Q: What does DFT-PBEsol give for the strontium tantalum nickel arsenide SrTaNiAs2 (space group I-4m2, no. 119)?
A: The density of electronic states g(E) within roughly 0.2 eV on either side of the Fermi level is 0.858 states/eV per atom.

Task: estimate the MACE-MPA-0 (machine-learned potential) result for Ta3Mn8Mg intermetallic (space group P3m1, no. 156).
Answer: bulk modulus K 189 GPa

Task: estimate the PET-OMat-S (machine-learned potential) result for Lu2BiO2 (space group I4/mmm).
Answer: cell volume per atom 19.2 Å³/atom

Q: What does PBEsol+SOC give for Ir3Zn4 intermetallic (space group R-3m, no. 166)?
A: The density of electronic states g(E) within roughly 0.2 eV on either side of the Fermi level is 0.734 states/eV per atom.

Q: What does vdW-DF3-opt2 give for SO2 (space group I41/amd, no. 141)?
A: The structural energy difference relative to the Aea2 form is 1004 meV/atom.

Task: estimate the DFT (r2SCAN) result for LiTaOsSn intermetallic (space group F-43m, no. 216).
Answer: ΔH_f -0.33 eV atom⁻¹

Task: estimate the hybrid DFT (HSE06) result for MnGe3Te4 (space group R-3m, no. 166).
Answer: computed energy gap 0.38 eV

Q: What does DFT (r2SCAN) give for Ca2CdPSb (space group Cmc21, no. 36) (+0.5% strain applied along the [100] axis)?
A: The longest Ca bond length in the first coordination shell is 3.622 Å and the average Poisson strain is -0.158 %.